Computed values

HfCo2Ag (P4/mmm) by PBEsol => mean atomic volume 13.8 Å³ per atom
tetragonal SiC (P4_2/mnm, no. 136), (001) plane strained biaxially by +1.6%, remaining dimensions unchanged by r2SCANh => calculated VBM–CBM gap 3.04 eV [observed: unstrained SiC (21R): band gap = 2.85 eV (4 K, indirect, exciton energy gap (exciton binding energy not added))]
cubic double perovskite Sr2AlNbO6, +4.5% uniaxial deformation along [111] by r²SCAN (remark: without LO-TO splitting) => highest Γ-point phonon frequency 818 cm^-1
monoclinic Cu2Te2S (C2/m, no. 12), constrained to the Ag2Te2S lattice by PBEsol => calculated VBM–CBM gap 0.00 eV
L10 NbIr by rVV10 => density of states N(E) averaged over approximately E_F ± 0.4 eV 0.890 states/eV per atom
tetragonal Ta8AlGaGe2 (P422, no. 89) by r²SCAN => mean atomic volume 16.8 Å³ per atom
NbSbP2O10 (P4mm) by r2SCAN+D3(BJ)-ATM => calculated VBM–CBM gap 2.20 eV
rhombohedral GdGaO3 (R-3c, no. 167) by PBEsol (remark: doubtful) => reciprocal of the direction-averaged inverse hole effective mass 1.830 m_0
orthorhombic LuPtSi (Pnma, no. 62) by PBEsol => formation energy per atom -1.23 eV atom⁻¹
Sr2Ga3Al4Si (P-4m2) by r2SCAN+rVV10 => density of states N(E) averaged over approximately E_F ± 0.2 eV 0.203 states/eV per atom
cubic Mg2LaAg (F-43m, no. 216) by PBEsol => elastic modulus C44 26.53 GPa, directionally averaged resistivity–mean free path product 41.27 10⁻¹⁶ Ω m², ν (Hill average) 0.318, v_L (polycrystal) 3.901 km/s, transverse acoustic velocity v_T in polycrystalline form 2.017 km/s, θ_D from the mean sound velocity 234.2 K
tetragonal K2PdBr4 (I4/mmm, no. 139) by r²SCAN => lowest q = 0 optical phonon frequency ν_opt (minus sign if imaginary) 43.06 cm^-1, mean electronic dielectric constant ε_∞ 3.022, isotropically averaged refractive index n(λ → ∞) 1.738
orthorhombic YAgSSe (Cmm2, no. 35), +2.25% uniaxial deformation along [010] by vdW-DF-cx => mean atomic volume 22.4 Å³ per atom
tetragonal RuCu8 (I4/mmm, no. 139), external pressure of 12 GPa by PBEsol => lowest q = 0 optical phonon frequency ν_opt (minus sign if imaginary) 158.4 cm^-1
AgPdSn (Amm2) by HSE06 => calculated VBM–CBM gap 0.00 eV
Al3PAs2 (P63mc) by AK13 => reciprocal of the direction-averaged inverse hole effective mass 0.448 m_0
cubic CuAl (Pm-3m, no. 221) by r²SCAN => calculated VBM–CBM gap 0.00 eV [observed: CuAl (body-centered orthorhombic): band gap = 0 eV (metallic, no gap)]
orthorhombic Zn2ZrO4 (Imma, no. 74) by HISS => calculated VBM–CBM gap 4.91 eV
TaW5 (Cmmm), -1.2% uniaxial strain along [001] by r²SCAN => calculated VBM–CBM gap 0.00 eV
tetragonal MnPt8 (I4/mmm, no. 139) by r²SCAN => density of states N(E) averaged over approximately E_F ± 0.2 eV 0.938 states/eV per atom, spin polarisation near the Fermi level 14.31 %, largest atomic spin magnetic moment 4.126 μ_B
trigonal Y2AlN3 (P-3m1, no. 164), constrained to the Sc2AlN3 lattice by WC => density of states N(E) averaged over approximately E_F ± 0.2 eV 0.020 states/eV per atom
monoclinic ScTaO4 (P2_1/c, no. 14) by LDA => calculated minimum direct band gap 2.554 eV
monoclinic V3CoIr2 (C2/m, no. 12) by LDA => formation energy per atom -0.41 eV atom⁻¹
trigonal SrRuNiO6 (P312, no. 149) by r²SCAN => density 4.905 g/cc, average nearest-neighbor distance ⟨d_NN⟩ 1.932 angstrom, a-axis length 4.997 angstrom, c lattice constant 5.375 angstrom, average of the 6 shortest interatomic distances from the Sr site 2.514 angstrom